Computed values

1. orthorhombic CSiSn3 (Ima2), pressure: 1 GPa: DFT (PBEsol) (remark: doubtful) electronic density of states near the Fermi level (within about 0.2 eV) 0.297 states/eV per atom
2. cubic LiNi4Sc (F-43m): HSE06 hybrid DFT (remark: doubtful: the average over energy may be far from the value at the Fermi level itself, and can even change the other way) electronic density of states near the Fermi level (within about 0.2 eV) 0.497 states/eV per atom
3. ZrGe2 (I4/mmm): rSCAN electronic density of states near the Fermi level (within about 0.2 eV) 0.920 states/eV per atom, mean carrier speed at the Fermi energy 4.234 10⁵ m/s, energy difference ΔE with respect to the P6222 phase 207.5 meV atom⁻¹
4. cubic Ir4MgSc (F-43m), at the lattice parameters of MgYIr4: AM05+U electronic density of states near the Fermi level (within about 0.2 eV) 0.925 states/eV per atom